HSE06 ΔSCF on r2SCAN+rVV10 geometries run on amorphous SiO₂ surface with OH at an areal density of 4.1 nm⁻², C atom (in a molecule with no bond to the surface; bonded to 2 H and 2 C) of intact adsorbed Si(nPr)Cl3, areal coverage of 0.69 per square nanometer (remark: its lab check passed, but had no case like this; one small patch, and a learned potential made the glass; the surface is metastable, as it has a lower form) finished: EB(C 1s) (adsorbate-free surface E_vac = 0, calibrated to one experimental line) = 290.20 eV